Q: What does DFT-r2SCAN give for a (001) slab of Sc5O7 (C2/m) (top layer O, then Sc)?
A: The work function is 2.28 eV.

Task: estimate the DFT-r2SCAN result for a (110) slab of HfTaFe4 (F-43m) (top layer a half-occupied layer of Fe, then HfTaFe2).
Answer: work function 4.05 eV

Task: estimate the DFT-r2SCAN result for a (010) slab of CaCuIn2 (Cmcm) (top layer Ca, then 2 In).
Answer: work function 2.96 eV

Task: estimate the DFT-r2SCAN result for a (110) slab of FeNi7 (Fm-3m) (top layer FeNi3, then 4 Ni).
Answer: work function 4.15 eV

Task: estimate the DFT-r2SCAN result for a (100) slab of Ti2NiP5 (Pnma) (top layer P, then P and TiNi).
Answer: work function 4.72 eV

Task: estimate the DFT-r2SCAN result for the (100) surface of Ti8CN7 (Fm-3m) (ending in Ti4CN3 over Ti4N4).
Answer: work function 3.05 eV

Task: estimate the DFT-r2SCAN result for a (100) slab of Mg3V2Al18 (Fd-3m) (top layer 2 Al, then 4 Al (out of MgAl4) and 2 Al).
Answer: work function 4.57 eV

Q: What does DFT-r2SCAN give for a (101) slab of Sc2Rh5P2 (P4/mmm) (top layer P, then 2 Rh)?
A: The work function is 4.48 eV.

Q: What does DFT-r2SCAN give for the (100) surface of MgSi23 (Pm-3n) (ending in MgSi6 over 2 Si)?
A: The work function is 4.82 eV.

Task: estimate the DFT-r2SCAN result for the (10-11) surface of Ba4SrCa8 (R-3m) (ending in Ca over Sr).
Answer: work function 2.53 eV

Q: What does r2SCAN+rVV10 give for a (100) slab of lanthanum chromium triantimonide (LaCrSb3) (Pbcm) (top layer 0.5 Sb (out of 2 Sb), then La)?
A: The work function is 3.74 eV.

Q: What does DFT-r2SCAN give for a (100) slab of HfPd (Pm-3m) (top layer Hf, then Pd)?
A: The work function is 4.21 eV.